Computed values

tetragonal Si5C3 (I-42m, No. 121) / PET-OMAD-S+D3(BJ) (machine-learned potential) / bulk modulus B 171 GPa
tetragonal ScZr4N5 (I4/m, No. 87) / DFT-PBEsol / bulk modulus B 260 GPa
tetragonal Mg8Bi (I4/mmm, No. 139) / DFT-PBEsol / bulk modulus B 39 GPa
orthorhombic In3GaAs2Sb2 (Fmm2, No. 42) / PET-MAD-S 1.6 (machine-learned potential) / bulk modulus B 50 GPa
cubic Cd4Au4InSn3 (P-43m, No. 215) / PET-OMat-S (machine-learned potential) / bulk modulus B 63 GPa
monoclinic Ti2TaMo6 (C2/m, No. 12) / EAM (force field) / bulk modulus B 209 GPa
orthorhombic HfTaV2Ge2 (Cmcm, No. 63) / MACE-MPA-0 (machine-learned potential) / bulk modulus B 172 GPa
Sr2RuRhSi2 (P-4m2) / SevenNet-0 (machine-learned potential) / bulk modulus B 33 GPa
orthorhombic FeCo3B4 (Cmc2_1, No. 36) / PET-OMat-S (machine-learned potential) / bulk modulus B 295 GPa
monoclinic V8AlGe2 (C2/m, No. 12) / DFT-PBEsol / bulk modulus B 186 GPa
cubic ScZrRuCo (F-43m, No. 216) / PET-OMat-S (machine-learned potential) / bulk modulus B 144 GPa
HfVSnS6 (Cm) / PET-OMat-S+D3(BJ) (machine-learned potential) / bulk modulus B 41 GPa
cubic FeCo3N4 (P-43m, No. 215) / PET-OMat-S (machine-learned potential) / bulk modulus B 254 GPa
orthorhombic MnPt4Co3Ni (Imm2, No. 44) / SevenNet-0 (machine-learned potential) / bulk modulus B 196 GPa
Rb2PdH4 (I4/mmm) / PET-OMAD-S (machine-learned potential) / bulk modulus B 14 GPa
NiPd3Pt4Sn4 (Cm) / PET-OMat-S (machine-learned potential) / bulk modulus B 127 GPa